Calculated properties

HSE06 on r²SCAN geometries run on initially bare amorphous HfO2, then with 5.0 HBr per nm² added, recoil ejection of H2O from the surface, entire H2O fragment knocked perpendicularly away from the surface, initially held by 1 O–Hf bond with its O atom 3.60 Å lower than the highest atom, lateral cell area 1.19 nm², 0 K (remark: not checked against measurements; a learned potential made the glass) finished: frozen-atom removal energy (to take neutral H2O far away with every atom frozen) = 1.33 eV